At the r²SCAN+rVV10 level, BaMgHF3 (Cmc21) shows a crystallographic density Dx of 4.39 g cm⁻³, an energy relative to the most stable decomposition products of 25 meV/atom and a cohesive energy per atom of 4.67 eV/atom.

At the r2SCAN level, sodium cadmium tin sulfide (Na2CdSnS4) (No. 7) shows a crystallographic density Dx of 3.10 g cm⁻³, an energy relative to the most stable decomposition products of 24 meV/atom and a cohesive energy per atom of 3.24 eV/atom.

According to r2SCAN, K2SnCl2F4 (No. 139) has a crystallographic density Dx of 2.73 g cm⁻³, an energy relative to the most stable decomposition products of -8 meV/atom and a cohesive energy per atom of 3.81 eV/atom.

At the r2SCAN level, Rb2InBrCl2 (No. 71) shows a crystallographic density Dx of 3.32 g cm⁻³, an energy relative to the most stable decomposition products of 52 meV/atom and a cohesive energy per atom of 3.00 eV/atom.